{"formula": "KGe3AsP2", "sg": "Pmc21", "xc": "r2SCAN+rVV10", "hole eff. mass (c direction) [m₀]": 0.44, "hole effective mass along the a axis [m₀]": 1.0, "hole mass along the b-axis [m₀]": 1.8}
{"formula": "CuLaTeS", "sg": "R-3m", "xc": "r2SCAN+rVV10", "electron effective mass for density of states calculations [m₀]": 0.43, "effective DOS N_c (T = 300 K) [cm^-3]": 7.1e+18, "E_CB2 − E_CB1 [eV]": 0.68, "effective mass (holes) [m₀]": 0.83, "valence-band density-of-states effective mass [m₀]": 2.5, "effective valence band density of states (300 K) [cm^-3]": 9.9e+19}